Computed values

Calculations on P42/nmc-phase ZrO2 whose cation sites are 3.12% Ba and whose O sites are 1.56% vacant, the vacancies compensating the dopant (polar-phase (111) in-plane lattice, ε_∥ = +1%, this phase in its lowest-energy epitaxial orientation, single quasirandom Zr31BaO63 supercell) with LDA (remark: not checked against measurements; the tetragonal cell is distorted, and is tetragonal only on average) yield a mean high-frequency relative permittivity of 5.49.

Calculations on a surface Al atom (bonded to 6 Ru and 3 Al, and to N of the adsorbate; 0.1 Å above the adsorbate-free surface's top heavy atom) beside intact adsorbed NH on clean RuAl(110) (θ = 1.00 nm⁻²) with r2SCAN ΔSCF on r2SCAN+rVV10 geometries (remark: its lab check passed, but had no case like this) yield a binding energy offset of the aluminum 2p3/2 photoemission peak from the substrate's own peak of 0.42 eV, an initial-state component of the Al 2p3/2 binding energy shift with respect to the substrate line of 0.43 eV and a final-state relaxation term in BE(Al 2p3/2) − BE(substrate Al 2p3/2) of -0.01 eV.

With RPBE//rev-vdW-DF2, we obtain for *MoO(HCl)NCl2 → *MoONCl2 + *HCl on β-Mo2N(001) (Mo/N-terminated) (remark: the surface itself rearranges; only an estimate, as no saddle converged) a forward activation barrier from the adsorbed reactant of 2.83 eV.

Calculations on the gas-phase dissociative electron attachment e⁻ + BF3(NCMe) → BF3⁻ + MeCN (NCMe: acetonitrile) with CCSD(T)//ωB97X-D3(BJ) (remark: not checked against measurements) yield an E_th (thermochemical, 0 K) of 0.93 eV.